Task: estimate the RPBE at r2SCAN's lattice result for Zr substituting for Y complexed with Si substituting for Y in C-type Y2O3 (q = -2, point group C1).
Answer: mean separation of the defect's silicon atom from 2 neighbouring oxygen atoms 1.801 Å

Task: estimate the r²SCAN result for Ta substituting for Hf complexed with Si substituting for Hf in ferroelectric orthorhombic HfO2 (q = -1, point group C1).
Answer: mean separation of the defect's silicon atom from 2 neighbouring oxygen atoms 1.768 Å and net spin magnetic moment 0 Bohr magnetons